Calculated properties

| crystal | case | method | remark | result |
|---|---|---|---|---|
| CaZrO3(001)/cubic CdS(110) junction | - | r2SCAN+rVV10 | - | work of separation 1.21 J/m²; shortest distance across 2.29 Å; interface dipole -1.04 eV |
| F as an interstitial at the interface of SiO2 on Si(111), abrupt model | 0.49×10¹⁴ per cm² | r2SCAN meta-GGA | another sort of site lies lower; includes band bending; an idealized interface; this method failed its lab check | potential step from the dopant (rise of SiO2's bands against Si's) 0.07 eV |
| Ba2ZnBi2(011) on MoO3(100) | - | r2SCAN+rVV10 with HSE06 band edges | - | valence offset (film less substrate) 3.66 eV; conduction offset (film less substrate) 0.49 eV |
| Au(111) on lithium niobate-structured LiTaO3(10−10) | - | r2SCAN+rVV10 | - | spacing 2.19 Å |
| Zr(0001) on W5Si3-structured Mo5Si3(101) | - | r2SCAN+rVV10 | - | spacing 1.91 Å |
| Ti(0001) on Ta-terminated TaN(0001) (ε-TaN type) | - | r2SCAN+rVV10 | - | spacing 2.21 Å |
| HgCdTe2(001) [zincblende (100)] on SrSi6N8(100) | - | r2SCAN+rVV10 with HSE06 band edges | - | valence offset (film less substrate) 1.30 eV; conduction offset (film less substrate) -2.70 eV |
| HfS2 monolayer supported on HfN(100) | - | r2SCAN+rVV10 with HSE06 band edges | this method failed a lab check: a barrier's change between two contacts, against spectra | electron barrier 0.22 eV; hole barrier 1.833 eV |